DFT results

Task: estimate the DD-RSH-CAM result for Li on Al's site in GaAlSb2 in P-4m2 (an ordered alloy).
Answer: distance between Li and its nearest neighbor Sb in the -1 charge state 2.58 Å, off-centre displacement of the Li atom at charge -1 0.01 Å, distance between Li and its nearest neighbor Sb in the -2 charge state 2.57 Å and off-centre displacement of the Li atom at charge -2 0.03 Å